In-Ga-O in the amorphous phase (In:Ga at. ratio 1:2), O atom (bonded to 2 In and 2 Ga; 3.22 Å from the defect) at an O vacancy (charge 0; the missing O was bonded to 3 Ga; nearest metals Ga at 1.5 Å, In at 2.2 Å, Ga at 2.8 Å, Ga at 2.9 Å and Ga at 3.4 Å); DFT-r2SCAN (remark: such values missed their lab check; a learned potential made the glass); ¹⁷O quadrupole coupling constant (C_Q) 1.60 MHz; EFG tensor asymmetry 0.70
Ga-Zn-O in the amorphous phase (Ga:Zn at. ratio 2:1), O atom (bonded to 2 Ga and 1 Zn; 3.17 Å from the defect) at an O vacancy (charge +2; the missing O was bonded to 3 Ga; nearest metals Ga at 1.7 Å, Ga at 1.9 Å, Ga at 2.5 Å, Ga at 3.3 Å and Zn at 3.3 Å); DFT-r2SCAN (remark: such values missed their lab check; a learned potential made the glass; includes a lasting rearrangement of the glass); ¹⁷O quadrupole coupling constant (C_Q) 5.96 MHz; EFG tensor asymmetry 0.48
In-Ga-Zn oxide (amorphous, 1:3:6 metal atomic ratio), O atom (bonded to 1 Ga and 2 Zn at 1.79 to 1.96 Å), defect-free quenched configuration #5; LAK on r2SCAN geometries (remark: such values missed their lab check; a learned potential made the glass); ¹⁷O quadrupole coupling constant (C_Q) 4.65 MHz
Ga-Zn-O in the amorphous phase (Ga:Zn at. ratio 5:1), O atom (bonded to 2 Ga and 1 Zn; 2.91 Å from the defect) at an O vacancy (charge 0; the missing O was bonded to 2 Ga and 1 Zn; nearest metals Ga at 1.6 Å, Ga at 1.7 Å, Zn at 2.6 Å, Ga at 3.0 Å and Ga at 3.3 Å); DFT-r2SCAN (remark: such values missed their lab check; a learned potential made the glass); ¹⁷O quadrupole coupling constant (C_Q) 5.99 MHz; EFG tensor asymmetry 0.22
In-Ga-O in the amorphous phase (In:Ga at. ratio 3:1), O atom (bonded to 4 In; to 3 In without the defect; 2.50 Å from the defect) at an O vacancy holding one H (charge -1; as H on metal; the missing O was bonded to 4 In; nearest metals In at 2.0 Å, In at 2.3 Å, In at 2.3 Å, In at 2.3 Å and In at 3.6 Å); LAK on r2SCAN geometries (remark: such values missed their lab check; a learned potential made the glass; it may ionize in a larger cell; metals trap two of the electrons, and in HSE06 such forms are almost never as stable as charge +1); ¹⁷O quadrupole coupling constant (C_Q) -1.89 MHz
In-Ga-Zn oxide (amorphous, 2:3:1 metal atomic ratio), O atom (bonded to 1 In and 2 Ga; 3.58 Å from the defect) at an O vacancy (charge +2; the missing O was bonded to 3 In; nearest metals In at 2.2 Å, In at 2.4 Å, In at 2.7 Å, Ga at 2.8 Å and Zn at 3.3 Å); DFT-r2SCAN (remark: such values missed their lab check; a learned potential made the glass); ¹⁷O quadrupole coupling constant (C_Q) 4.12 MHz; EFG tensor asymmetry 0.82
amorphous Ga-Zn oxide (Ga:Zn = 1:2), O atom (bonded to 1 Ga and 2 Zn at 1.83 to 1.93 Å), defect-free, quenched sample 3; r2SCAN with semicore states (remark: such values missed their lab check; a learned potential made the glass); ¹⁷O quadrupole coupling constant (C_Q) 4.55 MHz
In-Zn-O in the amorphous phase (In:Zn at. ratio 1:1), O atom (bonded to 4 In; 3.68 Å from the defect) at an O vacancy holding two H (charge +2; as one H on metal and a hydroxyl; the missing O was bonded to 3 In; nearest metals In at 1.9 Å, In at 2.3 Å, In at 2.7 Å, Zn at 3.3 Å and Zn at 3.4 Å); DFT-r2SCAN (remark: such values missed their lab check; a learned potential made the glass; includes a lasting rearrangement of the glass; the sign means little, as η is near 1); ¹⁷O quadrupole coupling constant (C_Q) -0.84 MHz; EFG tensor asymmetry 0.99